crystal  case  functional  remark  result
vacancy-compensated Eu-doped Pca2₁ Hf<sub>0.5</sub>Zr<sub>0.5</sub>O<sub>2</sub>, Eu on 6.25% of cation sites and vacancies on 1.56% of O sites  fully relaxed (zero stress), one Hf<sub>15</sub>Zr<sub>15</sub>Eu<sub>2</sub>O<sub>63</sub> SQS realization, single ferroelectric domain, Voigt axes 1 ∥ long lattice vector and 3 ∥ P counted from fluorite  LDA  not checked against measurements  e<sub>33</sub> -1.64 C/m2; e<sub>31</sub> -0.99 C/m2; e<sub>32</sub> -1.54 C/m2; e<sub>15</sub> -0.12 C/m2; e<sub>24</sub> 0.72 C/m2
vacancy-compensated Cr-doped Pca2₁ ZrO<sub>2</sub>, Cr on 18.8% of cation sites and vacancies on 4.69% of O sites  fully relaxed (zero stress), one Zr<sub>26</sub>Cr<sub>6</sub>O<sub>61</sub> SQS realization, single ferroelectric domain, Voigt axes 1 ∥ long lattice vector and 3 ∥ P counted from fluorite  r2SCAN+rVV10  not checked against measurements; the polar phase is strongly distorted  e<sub>33</sub> -1.71 C/m2; e<sub>31</sub> -0.17 C/m2; e<sub>32</sub> -0.85 C/m2; e<sub>15</sub> -0.03 C/m2; e<sub>24</sub> 0.65 C/m2
polar orthorhombic (Pca21) HfO2 with Ba on 3.12% of the cation sites and compensating vacancies on 1.56% of the O sites  (111) film at 0% biaxial strain, one quasi-random Hf31BaO63 cell, single domain, axis 1 the long one and 3 along the polarization as counted from fluorite  r²SCAN  not checked against measurements  e<sub>33</sub> -1.31 C/m2; e<sub>31</sub> -1.86 C/m2; e<sub>32</sub> -1.62 C/m2; e<sub>15</sub> -0.32 C/m2; e<sub>24</sub> 0.53 C/m2
wurtzite AlN with Zn on 8.33% of the cation sites and Ti on 8.33% of the cation sites  (0001) film at +1% biaxial strain, one quasi-random Al40Zn4Ti4N48 cell, single domain  r²SCAN  not checked against measurements  e<sub>33</sub> 1.91 C/m2; e<sub>31</sub> -0.49 C/m2; e<sub>15</sub> -0.18 C/m2; e31,f -1.20 C/m2
Si-doped polar orthorhombic (Pca2_1) ZrO<sub>2</sub> with Si on 3.12% of the cation sites and uncompensated vacancies on 3.12% of the O sites  fully relaxed (zero stress), one Zr<sub>31</sub>SiO<sub>62</sub> SQS realization, single ferroelectric domain, Voigt axes 1 ∥ long lattice vector and 3 ∥ P counted from fluorite  HSE  not checked against measurements  e<sub>33</sub> -1.61 C/m2; e<sub>31</sub> -1.55 C/m2; e<sub>32</sub> -1.21 C/m2; e<sub>15</sub> -0.24 C/m2; e<sub>24</sub> 1.01 C/m2
wz-Ga<sub>0.75</sub>Sc<sub>0.25</sub>N with a cation-site B concentration of 8.33%  no applied stress, one SQS realization with cell contents Ga<sub>32</sub>Sc<sub>12</sub>B<sub>4</sub>N<sub>48</sub>, uniformly poled (one domain)  LDA  not checked against measurements  e<sub>33</sub> 1.67 C/m2; e<sub>31</sub> -0.41 C/m2; e<sub>15</sub> -0.26 C/m2; e31,f -1.15 C/m2
polar orthorhombic (Pca21) ZrO2 with La on 3.12% of the cation sites, Ga on 3.12% of the cation sites and compensating vacancies on 1.56% of the O sites  stress-free, one quasi-random Zr30LaGaO63 cell, single domain, axis 1 the long one and 3 along the polarization as counted from fluorite  LDA  not checked against measurements  e<sub>33</sub> -2.03 C/m2; e<sub>31</sub> -1.18 C/m2; e<sub>32</sub> -1.90 C/m2; e<sub>15</sub> -0.13 C/m2; e<sub>24</sub> 0.60 C/m2
wz-AlN with a cation-site Y concentration of 33.3%  (0001) monodomain film, in-plane biaxial strain +2%, a single quasi-random Al<sub>32</sub>Y<sub>16</sub>N<sub>48</sub> configuration  LDA  not checked against measurements  e<sub>33</sub> 2.63 C/m2; e<sub>31</sub> -0.74 C/m2; e<sub>15</sub> -0.29 C/m2; e31,f -2.32 C/m2
wz-GaN with a cation-site La concentration of 33.3%  (0001) monodomain film, in-plane biaxial strain -1%, a single quasi-random Ga<sub>32</sub>La<sub>16</sub>N<sub>48</sub> configuration  LDA  not checked against measurements  e<sub>33</sub> 0.68 C/m2; e<sub>31</sub> -1.15 C/m2; e<sub>15</sub> -0.77 C/m2; e31,f -1.45 C/m2
O-doped wurtzite AlN with O on 6.25% of anion sites and charge-compensating vacancies on 2.08% of cation sites  (0001) film at +3% biaxial strain, Al47N45O3 cell, single domain  GGA-PBEsol  not checked against measurements  e<sub>33</sub> 2.28 C/m2; e<sub>31</sub> -0.62 C/m2; e<sub>15</sub> -0.16 C/m2; e31,f -1.59 C/m2
polar o-HfO<sub>2</sub> with 3.12% of the cations replaced by Si  fully relaxed (zero stress), one Hf<sub>31</sub>SiO<sub>64</sub> SQS realization, single ferroelectric domain, Voigt axes 1 ∥ long lattice vector and 3 ∥ P counted from fluorite  r2SCAN+rVV10  not checked against measurements  e<sub>33</sub> -1.51 C/m2; e<sub>31</sub> -1.99 C/m2; e<sub>32</sub> -1.48 C/m2; e<sub>15</sub> -0.41 C/m2; e<sub>24</sub> 0.94 C/m2
polar orthorhombic (Pca21) Hf<sub>0.5</sub>Zr<sub>0.5</sub>O<sub>2</sub> with La on 3.12% of the cation sites and F on 1.56% of the anion sites  fully relaxed (zero stress), one Zr<sub>16</sub>Hf<sub>15</sub>LaO<sub>63</sub>F SQS realization, single ferroelectric domain, Voigt axes 1 ∥ long lattice vector and 3 ∥ P counted from fluorite  LDA  not checked against measurements  e<sub>33</sub> -1.67 C/m2; e<sub>31</sub> -1.27 C/m2; e<sub>32</sub> -1.50 C/m2; e<sub>15</sub> -0.18 C/m2; e<sub>24</sub> 0.76 C/m2